A Na dopant on a Li site in LiUO3 (R3c, No. 161) (substituted fraction x = 1/8) was studied in PBEsol+U, where its total magnetization of the cell equals 8 μB and its maximum local spin moment equals 0.875 μB.

Within DFT (LDA), a Mg dopant on a Li site in LiO (P42/mnm, No. 136) (substituted fraction x = 1/16) is found to have a total magnetization of the cell of 1 μB and a maximum local spin moment of 0.331 μB.

A Fe dopant on a Cd site in hexagonal CdS (substituted fraction x = 1/18) was studied in BEEF-vdW, where its total magnetization of the cell equals 4.001 μB and its maximum local spin moment equals 3.321 μB.

Within PBEsol+U, a neutral O interstitial defect in Li2CrCl4 (C2/c, No. 15) (28-atom simulation cell) (remark: not the ground state) is found to have a total magnetization of the cell of 14 μB and a maximum local spin moment of 3.843 μB.

A Zr dopant on a Nb site in ordered KTa0.5Nb0.5O3 (Cm, No. 8) (substituted fraction x = 1/4) was studied in DD-PBE0 (remark: doubtful), where its total magnetization of the cell equals 1 μB.

Within DFT (LDA), a Bi dopant on a Hf site in HfGeO4 (C2/c, No. 15) (substituted fraction x = 1/4) (remark: doubtful) is found to have a total magnetization of the cell of 0.244 μB and a maximum local spin moment of 0.047 μB.

Within HSEsol, the neutral Ti self-interstitial in TiSn3S8 (R-3m, No. 166) (24-atom simulation cell) (remark: doubtful) is found to have a total magnetization of the cell of 0.239 μB and a maximum local spin moment of 0.053 μB.

A Ta dopant on a La site in fergusonite LaNbO4 (substituted fraction x = 1/4) was studied in DFT-PBEsol (remark: doubtful), where its total magnetization of the cell equals 0.240 μB and its maximum local spin moment equals 0.188 μB.

Within r²SCAN+D3(BJ)-ATM, a vanadium dopant on a Cu site in wurtzite-stannite Cu2ZnGeS4 (Pmn21, No. 31) (substituted fraction x = 1/8) is found to have a total magnetization of the cell of 3.926 μB and a maximum local spin moment of 2.474 μB.

Within DFT-PBEsol, a neutral Bi-site vacancy in Ga2BiSbO8 (Cmmm, No. 65) (48-atom simulation cell) is found to have a total magnetization of the cell of 4.946 μB and a maximum local spin moment of 0.806 μB.

Within GAM, Nb substituting for Ge in ilmenite-type ZnGeO3 (R-3) (25% Nb) is found to have a total magnetization of the cell of 0.919 μB and a maximum local spin moment of 0.679 μB.

Within DFT-HSE06, F substituting for O (site 1 of 3) in K2SrTa2O7 (I4/mmm) (1 in 14) (remark: doubtful) is found to have a total magnetization of the cell of 0.000 μB and a maximum local spin moment of 0.000 μB.

Within r²SCAN+rVV10, a Ni dopant on a Si site in Zn2SiO4-V (substituted fraction x = 1/4) is found to have a total magnetization of the cell of 4 μB and a maximum local spin moment of 1.956 μB.

Al substituting for Zn in Mn4ZnN3 (P63/mmc) (16.7% Al) was studied in DFT-HSE06, where its total magnetization of the cell equals 76.85 μB and its maximum local spin moment equals 3.320 μB.

Within DFT-r2SCAN, a C dopant on a N site (next to 2 Mg and 2 Ta) in MgTa2N4 (Cmcm, No. 63) (substituted fraction x = 1/24) is found to have a total magnetization of the cell of 1 μB and a maximum local spin moment of 0.455 μB.

Nb substituting for Mg in Mg2PN3 (Cmc21) (1 in 12) was studied in DFT-PBEsol, where its total magnetization of the cell equals 3 μB.

A Cl dopant on a Se site (site 1 of 3) in ordered Cd0.5Hg0.5Se0.5Te0.5 (P3m1, No. 156) (substituted fraction x = 1/9) was studied in DFT-r2SCAN (remark: doubtful: the moment doesn't fit the electron count, so bands are partly filled on this k-mesh), where its total magnetization of the cell equals 0.555 μB and its maximum local spin moment equals 0.045 μB.

A Co dopant on a Fe site (site 2 of 2) in UFe8Al4 (I4/mmm, No. 139) (6.25% Co substitution) was studied in rVV10 (remark: doubtful: differences from other cells or methods may come from unequal k-meshes, smearings or other settings), where its total magnetization of the cell equals 19.21 μB.

Within PBEsol+D3, a neutral P vacancy (next to 2 Ga and 2 In) in InGa3P2As2 (Pmm2) (32-atom cell) (remark: doubtful) is found to have a total magnetization of the cell of 0.369 μB and a maximum local spin moment of 0.028 μB.

Within r²SCAN+D3(BJ), a Cd dopant on a La site (6-fold site) in La4Ti3O12 (R-3, No. 148) (substituted fraction x = 1/8) is found to have a total magnetization of the cell of 1 μB and a maximum local spin moment of 0.075 μB.

Within TASK, a neutral H interstitial in MgZrGe2O7 (C2) (33-atom cell) is found to have a total magnetization of the cell of 1 μB and a maximum local spin moment of 0.356 μB.

Within DFT (LDA), a W substitutional (site 2 of 3) in open-framework Si (Si24) (Cmcm, No. 63) (substituted fraction x = 1/36) is found to have a total magnetization of the cell of 1.998 μB and a maximum local spin moment of 1.125 μB.

Within DFT-r2SCAN, a neutral Ca vacancy (site 2 of 2) in BaCa4Te5 (C2/m) (30-atom cell) (remark: doubtful: the moment doesn't fit the electron count, so bands are partly filled on this k-mesh) is found to have a total magnetization of the cell of 1.247 μB and a maximum local spin moment of 0.125 μB.

A Ga dopant on a Sn site in Ca2SnO4 (Imma, No. 74) (substituted fraction x = 1/4) was studied in SCAN, where its total magnetization of the cell equals 0.916 μB and its maximum local spin moment equals 0.142 μB.

Within DFT-r2SCAN, a neutral Nb-site vacancy in La3NbO7 (Cmcm, No. 63) (44-atom simulation cell) is found to have a total magnetization of the cell of 5 μB and a maximum local spin moment of 0.855 μB.

Within r²SCAN+D3(BJ)-ATM, a vanadium dopant on a W site in Ba2WO5 (Pnma, No. 62) (substituted fraction x = 1/4) is found to have a total magnetization of the cell of 1 μB and a maximum local spin moment of 0.289 μB.

Within DFT (LDA), a Ge dopant on a C site in KNiAu3C6N6 (P312, No. 149) (substituted fraction x = 1/12) is found to have a total magnetization of the cell of 4 μB and a maximum local spin moment of 1.545 μB.

Within DFT-r2SCAN, neutral antisite Pd on the Cr sublattice in CrPd9Cu2 (P4/mmm, No. 123) (48-atom simulation cell) (remark: not the ground state; doubtful) is found to have a total magnetization of the cell of 9.162 μB.

The neutral Sc self-interstitial in ScPbIO6 (P312, No. 149) (27-atom simulation cell) was studied in TASK, where its total magnetization of the cell equals 1 μB and its maximum local spin moment equals 0.142 μB.

Cd substituting for Ni in BiNiF6 (R-3) (1 in 4) was studied in r²SCAN+SOC (remark: doubtful: the cells may differ in a second way, such as a distortion that only some of them made, so their differences needn't come from the stated change), where its total magnetization of the cell equals 2.004 μB and its maximum local spin moment equals 0.883 μB.

A Bi dopant on a Si site in SiCl2 (Pnma, No. 62) (substituted fraction x = 1/8) was studied in rMGGAC (remark: doubtful), where its total magnetization of the cell equals 0.003 μB and its maximum local spin moment equals 0.003 μB.

Co substituting for Pt (site 1 of 3) in BaPt2P3 (P21/c) (1 in 8) was studied in BEEF-vdW (remark: doubtful: the moment doesn't fit the electron count, so bands are partly filled on this k-mesh), where its total magnetization of the cell equals 0.751 μB and its maximum local spin moment equals 0.601 μB.